## InGaSeTe (space group P3m1)
PBE+D3(BJ) results
effective mass of electrons: 0.06 m₀